We ran PBE on the chromium cobalt boride CrCoB₂ (Pnma, no. 62) and found that its ρ_calc is 6.49 g cm⁻³, its ΔE vs. competing phases is 169 meV atom⁻¹, its crystal binding energy relative to isolated atoms is 5.71 eV/atom and its D(E_F) is 0.63 per eV per atom.
When phosphonium bromide (PH₄Br) (P4/nmm, no. 129) is calculated with r2SCAN+D4, the ρ_calc is 2.48 g cm⁻³ and the ΔE vs. competing phases is -115 meV atom⁻¹. When it is measured, the density is 2.292 g/cm³ (288 K, buoyancy).
When the barium manganese arsenide Ba₂MnAs₂ (Ibam, no. 72) is calculated with r²SCAN, the ρ_calc is 5.13 g cm⁻³, the ΔE vs. competing phases is -21 meV atom⁻¹ and the crystal binding energy relative to isolated atoms is 3.80 eV/atom.
When geversite (platinum diantimonide) is calculated with r2SCAN+rVV10, the ρ_calc is 10.71 g cm⁻³, the ΔE vs. competing phases is -199 meV atom⁻¹ and the crystal binding energy relative to isolated atoms is 4.43 eV/atom. In experiments on it, the density is 10.964 g/cm³ (300 K).
When the tungsten rhenium boride WReB₂ (I4₁md, no. 109) is calculated with r²SCAN, the ρ_calc is 15.99 g cm⁻³, the ΔE vs. competing phases is 167 meV atom⁻¹, the crystal binding energy relative to isolated atoms is 7.18 eV/atom and the D(E_F) is 0.47 per eV per atom.
We ran r2SCAN+rVV10 on the potassium nickel chloride K₂NiCl₆ (R3̄m, no. 166) and found that its ρ_calc is 2.74 g cm⁻³, its ΔE vs. competing phases is 22 meV atom⁻¹ and its crystal binding energy relative to isolated atoms is 3.08 eV/atom.
We ran r²SCAN on intermetallic BaHg₂Sn₂ (I4/mmm, no. 139) and found that its ρ_calc is 8.72 g cm⁻³, its crystal binding energy relative to isolated atoms is 2.33 eV/atom and its D(E_F) is 0.30 per eV per atom.
When the sodium magnesium nickel oxide Na₄MgNi₃O₈ (R3̄m, no. 166) is calculated with r²SCAN, the ρ_calc is 4.47 g cm⁻³, the ΔE vs. competing phases is -8 meV atom⁻¹, the crystal binding energy relative to isolated atoms is 4.27 eV/atom and the D(E_F) is 0.23 per eV per atom.
When the thallium mercury sulfide Tl₂Hg₃S₄ (C2/c, no. 15) is calculated with r2SCAN+rVV10, the ρ_calc is 8.26 g cm⁻³, the ΔE vs. competing phases is -10 meV atom⁻¹ and the crystal binding energy relative to isolated atoms is 2.45 eV/atom.
We ran r²SCAN on intermetallic ScPdSn (P6̄2c, no. 190) and found that its ρ_calc is 7.70 g cm⁻³, its crystal binding energy relative to isolated atoms is 4.68 eV/atom and its D(E_F) is 0.32 per eV per atom.
When Ba2MnTeO6 (Fm-3m) is calculated with r2SCAN+U, the ρ_calc is 6.59 g cm⁻³ and the ΔE vs. competing phases is -51 meV atom⁻¹.
We ran r²SCAN on ordered CuTa₀.₅Nb₀.₅O₃ (R3̄, no. 148) and found that its ρ_calc is 7.49 g cm⁻³, its ΔE vs. competing phases is 80 meV atom⁻¹ and its crystal binding energy relative to isolated atoms is 6.09 eV/atom.
When Fe₂O(AsO₄) (P2₁/c, no. 14) is calculated with r2SCAN+U, the ρ_calc is 4.16 g cm⁻³ and the ΔE vs. competing phases is 34 meV atom⁻¹.
We ran r²SCAN on Ca3Fe2Si3O12 (Ia-3d) and found that its ρ_calc is 3.85 g cm⁻³, its ΔE vs. competing phases is -5 meV atom⁻¹ and its crystal binding energy relative to isolated atoms is 6.05 eV/atom. Experimentally, it has a density of 3.85 g/cm³ (garnet, demantoid).
When Li3MnAgAs2 (I212121) is calculated with r²SCAN, the ρ_calc is 4.78 g cm⁻³, the ΔE vs. competing phases is 67 meV atom⁻¹ and the crystal binding energy relative to isolated atoms is 2.92 eV/atom.
When the uranium vanadium boride UVB₄ (Pbam, no. 55) is calculated with r²SCAN, the ρ_calc is 9.14 g cm⁻³, the ΔE vs. competing phases is 50 meV atom⁻¹, the crystal binding energy relative to isolated atoms is 6.50 eV/atom and the D(E_F) is 0.64 per eV per atom.
We ran r²SCAN on Ag3F4 (P21/c) and found that its ρ_calc is 6.41 g cm⁻³, its ΔE vs. competing phases is 7 meV atom⁻¹ and its crystal binding energy relative to isolated atoms is 2.97 eV/atom.
We ran PBE on K₄As₂O₇ (C2/m, no. 12) and found that its ρ_calc is 2.80 g cm⁻³, its ΔE vs. competing phases is 49 meV atom⁻¹ and its crystal binding energy relative to isolated atoms is 4.03 eV/atom.
We ran PBE on the vanadium iron aluminum silicide V₃Fe₉Al₂Si₂ (P4mm, no. 99) and found that its ρ_calc is 7.04 g cm⁻³, its ΔE vs. competing phases is 4 meV atom⁻¹, its crystal binding energy relative to isolated atoms is 5.19 eV/atom and its D(E_F) is 0.26 per eV per atom.
When the barium scandium plutonium oxide Ba₂ScPuO₆ (Fm3̄m, no. 225) is calculated with r²SCAN, the ρ_calc is 7.21 g cm⁻³, the ΔE vs. competing phases is -60 meV atom⁻¹ and the crystal binding energy relative to isolated atoms is 6.21 eV/atom.
When LiFe(TeO₃)₂ (P3, no. 143) is calculated with r2SCAN+U, the ρ_calc is 4.88 g cm⁻³.
We ran r²SCAN on ScB₂C₂ (Pbam, no. 55) and found that its ρ_calc is 3.26 g cm⁻³, its ΔE vs. competing phases is 4 meV atom⁻¹, its crystal binding energy relative to isolated atoms is 6.87 eV/atom and its D(E_F) is 0.18 per eV per atom. When it is measured, the density is 3.35 g/cm³ (from unit cell).
When CuCo₂O₄H (R3̄m, no. 166) is calculated with r2SCAN+rVV10, the ρ_calc is 5.95 g cm⁻³, the ΔE vs. competing phases is 0 meV atom⁻¹ and the crystal binding energy relative to isolated atoms is 4.70 eV/atom.
We ran r²SCAN on magnesium iron hydride (Mg₂FeH₆) (Fm3̄m, no. 225) and found that its ρ_calc is 2.85 g cm⁻³, its ΔE vs. competing phases is -132 meV atom⁻¹ and its crystal binding energy relative to isolated atoms is 2.78 eV/atom. Measurements on Mg2FeH6 (Fm-3m) find a density of 2.76 g/cm³.